DFT results

tetragonal Rh3Sn (I4/mmm), no spin
functional: r²SCAN
volume: 15.1 Å³/atom

triclinic Cr2VO7 (P1)
functional: r²SCAN+U
volume: 13.0 Å³/atom